CF$_2$ on the (101) surface of α-cristobalite SiO$_2$ carrying 4.9 Si–CH$_3$ groups per nm², not dissociated, surface concentration 0.61E14 cm-2 by r2SCAN+rVV10 (remark: not checked against measurements; at best metastable, as a reacted form is lower in r2SCAN+rVV10) → adsorption energy (negative if bound) -0.20 eV
amorphous phase of InGaZnO$_4$ (270 K/ps quench), Zn atom (bonded to 3 O; to 4 O without the defect; 3.73 Å from the defect) at an O vacancy (charge +2; the missing O was bonded to 1 In, 1 Ga and 1 Zn; nearest metals Zn at 2.1 Å, In at 2.5 Å, Ga at 3.0 Å, Ga at 3.1 Å and Ga at 3.5 Å) by r2SCAN (remark: such values missed their lab check; a learned potential made the glass) → quadrupole coupling C_Q of ⁶⁷Zn 42.5 MHz, field-gradient asymmetry η 0.44